PET-OMAD-S (machine-learned potential) gives a (110)-oriented ordered Ba0.5Sr0.5O surface (P4/mmm, no. 123) (10.9 Å thick film) a surface energy of 0.38 J/m². SCAN predicts that a (010)-oriented Al2GaAs3 surface (Imm2, no. 44) (6.1 Å thick film) has an ionization potential of 5.42 eV. PBE+D3(BJ) predicts that InGa3Se4 (Pm) has a hole mass (harmonic mean over directions) of 0.168 m_e, a shear modulus (Hill average) of 18.34 GPa, a Young's modulus (Hill average) of 45.78 GPa, a highest zone-centre vibration of the computed cell of 289.2 cm⁻¹ and an energy of mixing from InSe and GaSe in the R3m structure of 14.59 meV/atom. DFT (PBEsol) gives a (110)-oriented Al2Ru surface (I4/mmm, no. 139) (4.5 Å thick film) (remark: doubtful: it includes the strain energy of another functional's geometry) a surface energy of 2.00 J/m². DFT (PBEsol) predicts that a (010)-oriented CuBaF4 surface (Cmc21, no. 36) (21.4 Å thick film) has a surface energy of 0.28 J/m². PET-OMat-S (machine-learned potential) predicts that Mn substituting for Ti (site 3 of 3) in Ti3Co4Al5 (Pm) (1 in 6) has a substitution energy of 0.93 eV. PET-OMat-S+D3(BJ) (machine-learned potential) predicts that the (001) surface of W2MoSi6 (C222) (19.8 Å film) has a surface energy of 2.44 J/m². Stillinger-Weber (force field) gives CdHgSSe (P3m1) (remark: without LO-TO splitting) a highest zone-center phonon frequency of 357 cm⁻¹. revPBE predicts that a (010) film of CrMnAs2 (about 12 Å thick (on the ordered crystal's own axes), with Fe for the outermost Cr) has a work function of 3.40 eV. DFT (PBE) gives a neutral F vacancy in RhF3 (R-3c) (32-atom cell, Rh-rich) a formation energy of 1.72 eV. r2SCAN meta-GGA predicts that the (100) surface of NaCuSe (P4/nmm) (10.1 Å film) has an ionization potential of 3.54 eV. r2SCAN meta-GGA predicts that In (Im-3m) (remark: doubtful) has a density of states within about 0.4 eV of the Fermi level of 0.550 states/eV per atom. GFN1-xTB (tight binding) predicts that ZrGeSi4N8 (Pm, no. 6) (remark: doubtful: the cell and its end members may not have kept one structure) has an energy of mixing from GeSi2N4 and ZrSi2N4 in the P21/m structure of -139.6 meV/atom. r2SCAN+D3(BJ) gives a sheet of ordered Sn0.5Ge0.5Te2 a density of states within about 0.4 eV of the Fermi level of 0.527 states/eV per atom. PBE0@PBE gives Al2Cs2As2O7 (C2, no. 5) a calculated widest gap near the Fermi level of 5.583 eV and a calculated gap between filled and empty levels of 5.583 eV. DFT (PBE) gives HfGe2SiO8 (Pmmm, no. 47) (remark: doubtful: it includes the strain energy of another functional's geometry) a formation energy of -2.13 eV per atom. PBEsol0 gives Hg2SeS (P-4m2) (remark: doubtful: it includes the strain energy of another functional's geometry) an energy of mixing from HgS and HgSe in the F-43m structure of 4.144 meV/atom. DFT (PBE) predicts that CaMg2Sb2 (P-3m1) has a calculated smallest direct gap of 1.352 eV. HSE06 hybrid DFT gives a (010) film of ordered Sc0.5In0.5N (around 9 Å in thickness) a calculated smallest direct gap of 2.911 eV. DFT (PBEsol) gives a sheet of Sn2GeTe6 a work function of 5.01 eV. DFT (PBEsol) gives magnesium on the lithium site in LiC (Immm, no. 71) (sublattice concentration 1/16) a substitution energy of 0.96 eV. DFT (PBEsol) gives Ni3Hf2Si4 (Cmce, no. 64) a density of states within about 0.4 eV of the Fermi level of 0.388 states/eV per atom. vdW-DF-cx predicts that the (100) surface of BaCuRuAs2 (I-4m2) (8.3 Å film) (remark: doubtful: it includes the strain energy of another functional's geometry) has a surface energy of 0.91 J/m². SCAN gives InAl4ScN6 (C2/m, no. 12) (remark: doubtful: it includes the strain energy of another functional's geometry) an energy of mixing from Sc5InN6 and Al5InN6 in the C2/m structure of 35.77 meV/atom. HSE06@PBE predicts that the (10-10) surface of hexagonal InGaO3 (P63/mmc) (11.4 Å film) has a calculated band gap of 2.77 eV. Measurements on bulk InGaO3 (β-Ga2O3 type, C2/m) find a band gap of 3.3 eV (approximate). SCAN predicts that α-cristobalite SiO2 (P41212, no. 92) has a calculated widest gap near the Fermi level of 6.049 eV and a calculated gap between filled and empty levels of 6.049 eV. In experiments on SiO2 (hexagonal, P3121), the band gap is 8.9 eV (direct). DFT (PBEsol) gives neutral mercury on the sulfur site (5-fold site) in HgCuBa2S4 (P4/mmm, no. 123) (32 atoms per supercell, pure elements as reference) a formation energy of 1.76 eV. DFT (PBEsol) predicts that a (11-20)-oriented SnNiSb2 surface (R3m, no. 160) (6.3 Å thick film) has a work function of 4.45 eV. MACE-MPA-0 (machine-learned potential) gives As substituting for Se in Cd2Zn2SeTe3 (R3m) (1 in 4) a substitution energy of 1.19 eV. DFT (PBEsol) gives a (010)-oriented Zn2CdMgO4 surface (Cm, no. 8) (6.7 Å thick film) an electron affinity of 4.37 eV. DFT (PBE) gives NbGa3 (I4/mmm) a density of states within about 0.2 eV of the Fermi level of 0.162 states/eV per atom. DFT (PBE) gives AlInAsSb (P3m1, no. 156) (remark: doubtful) a density of states within about 0.2 eV of the Fermi level of 0.023 states/eV per atom.